Calculated properties

With r²SCAN+rVV10, we obtain for Y6BiAs3P2 (C2/m) a reflectance at 450 nm of 35 %, a reflectance at 550 nm of 35 %, a reflectance at 633 nm of 37 % and a reflectance at 650 nm of 37 %.
Calculations on tetragonal Mo₄Al₃ (I4/mmm, #139) with r2SCAN yield a volume-normalised absorption cross-section of a small spherical particle in water over 400–700 nm of 6.7 μm²/μm³ and a volume-normalised absorption cross-section of a small spherical particle in water over 700–1350 nm of 3.8 μm²/μm³.
With r²SCAN+rVV10, we obtain for trigonal CdI (P3̄m1, #164) an effective mass of electrons of 0.23 m_0.
Calculations on LiYSiO4 (P21/c) with r²SCAN shifted to the HSE06 gap yield a refractive index nb at 589 nm of 1.71, a n(589 nm) at 6° from c of 1.71 and a refractive index at 589 nm for light polarized almost perpendicular to the bc plane of 1.73.
With r2SCAN, we obtain for monoclinic BaAgAl (C2/m, #12) a modulus of elasticity in shear of 15.1 GPa, a Young's modulus of 39.8 GPa, a Poisson ratio of 0.32, a density ρ of 5.15 g/cc, a bulk modulus of 35.5 GPa and a universal elastic anisotropy index of 3.8.
Calculations on orthorhombic Y₃O₂(SeO₃)₂Cl (Pnma, #62) with HSE06 yield a calculated minimum direct energy gap of 5.87 eV and a calculated band gap including spin-orbit coupling of 5.85 eV.
Calculations on orthorhombic Ba₂CuZrTe₅ (Cmc2₁, #36) with r²SCAN+rVV10 yield a tellurium 5s band centre (filled states only, Fermi level at zero) of -10.50 eV, a per-atom electron population of the occupied Te(5p) states of 4.9 and a tellurium 5p band centre (filled states only, Fermi level at zero) of -2.05 eV.
With r2SCAN, we obtain for GaW4S8 (F-43m) a plasma energy ħω_p of 1.01 eV, a r.m.s. Fermi speed of 1.01 ×10⁵ m/s, a ρ0 × λ of 51.2 ×10⁻¹⁶ Ω m² and a spin polarization of the current of -100 %.